## BaPt2Zn4 in I4/mmm, No. 139
HSE results
remark: without LO-TO splitting
maximum zone-center phonon frequency (no LO-TO splitting): 208 cm^-1

## WC-type NbN in P-6m2, No. 187, -3% axial strain along [11-20] at fixed cross-section
AM05 results
remark: without LO-TO splitting
maximum zone-center phonon frequency (no LO-TO splitting): 578 cm^-1

## Mo3AlGa2Sb3 in Fmm2, No. 42, under biaxial strain of -1.6% in the (100) plane
PET-OMAD-S (machine-learned potential) results
remark: without LO-TO splitting
maximum zone-center phonon frequency (no LO-TO splitting): 340 cm^-1

## Sn4SiGe5 in R3m, No. 160
PET-OMAD-S (machine-learned potential) results
remark: without LO-TO splitting
maximum zone-center phonon frequency (no LO-TO splitting): 359 cm^-1

## IrPdCuAl in F-43m, -1% uniaxial strain along [110]
r²SCAN results
remark: without LO-TO splitting
maximum zone-center phonon frequency (no LO-TO splitting): 304 cm^-1

## Nb4Se3S in P-6m2, No. 187, under 10 GPa pressure
PET-OMat-S (machine-learned potential) results
remark: without LO-TO splitting
maximum zone-center phonon frequency (no LO-TO splitting): 355 cm^-1

## ScPtRh2 in P4/mmm, No. 123, under 10 GPa pressure
r²SCAN results
remark: without LO-TO splitting
maximum zone-center phonon frequency (no LO-TO splitting): 264 cm^-1

## Ni5Ag in Cmmm, No. 65, using the Ni5In cell parameters
PET-OMat-S (machine-learned potential) results
remark: without LO-TO splitting
maximum zone-center phonon frequency (no LO-TO splitting): 249 cm^-1